SrEr2Se4 (Pnma): theory against experiment

Density: calculated: r2SCAN+rVV10 6.53 g/cm³ | measured: 6.44 g/cm³ (CaFe2O4 type, X-ray density)